Simulation summary

partially F-terminated AlN(0001) (three F to every four top Al atoms), surface Al atom (bonded to 3 N, and to C and Zn of the adsorbate; 1.7 Å below the adsorbate-free surface's top heavy atom; one of 2 alike) beside intact adsorbed ZnEt2, at a coverage of 1.00/nm² / r2SCAN ΔSCF on r2SCAN+rVV10 geometries (remark: its lab check passed, but had no case like this; the slab has an unscreened polarization field; at best metastable, as a reacted form is lower; a bond of the surface opens) / final-state (screening) part of the Al 2p3/2 shift (relative to the substrate's own line) -0.01 eV